Crystal & Symmetry & Method & Remark & E$_f$ [eV per atom] \\
\hline
SnIn$_3$ & I4/mmm & r²SCAN & - & 0.1 \\
Ni$_6$TiHf$_4$Mg & Imm2 & PBEsol & - & -0.4 \\
TiMoC & R3m & PBEsol & - & -0.5 \\
YCaSrO$_3$ & C2/m & r²SCAN & - & -3.0 \\
GaCu$_{12}$Ge$_3$ & Fmm2 & r²SCAN & - & 0.0 \\
Hf4InN & P2/m & HSE06 & - & -0.7 \\
Al$_3$RuNb$_2$ & P6$_3$/mmc & PBEsol & - & -0.5 \\
NiZnAl4 & I41/amd & PBEsol & - & -0.2 \\
CuRb$_2$Cl$_2$Br$_2$ & Cmce & LAK & doubtful: it includes the strain energy of another functional's geometry & -1.6 \\
RbMnBr$_3$ (rubidium manganese bromide) & P6$_3$/mmc & r2SCAN+rVV10 & not the ground state & -1.8 \\
SnAl$_3$Ga$_2$Ba$_5$ & P$\bar{6}$m2 & HSE06 & - & -0.5 \\
Nb$_2$YLaO$_8$ & I$\bar{4}$ & PBEsol & - & -3.2 \\